First-principles data

Task: estimate the HSE12s result for the (100) surface of Pd5Zn2Si (Pbam) (8.1 Å film).
Answer: WF 4.43 eV